DFT results

Compound  Space group  System  Theory  Remark  ⟨σ∥⟩ (tension positive) [GPa]
SrRuFeO6  P-31c  -4.5% (0001) biaxial strain  DFT (PBEsol)  doubtful  -11.38
Y3Pd2In3  P-62m  -2.4% (0001) biaxial strain  HSE06 hybrid DFT  -  -3.527
In2Ga2SeTe3  R3m  -2.4% biaxial strain in the (0001) plane  r2SCAN meta-GGA  -  -1.927
SiO2  P21/c  -3% biaxial strain in the (001) plane  r2SCAN meta-GGA  doubtful  -1.527